Computed values

LDA gives CsK3H4O4 [P1] (remark: doubtful: it includes the strain energy of another functional's geometry) a mixing energy relative to KHO and CsHO in the Cmc21 structure of 23.88 meV/atom.